Calculated properties

intact Si–O bond near the interface between Si$_{4}$O$_{5}$N$_{2}$ and Si(001), 1.4 Å into the amorphous Si4O5N2 from interface 1, total charge 0, reaction: among the atoms of Si-O + H2O, a step that breaks O-H and forms Si-O and O-H / HSE06 (remark: one path at one site in one model; an end point may not be fully relaxed; not checked against measurements) / reaction energy (final less initial state): 0.92 eV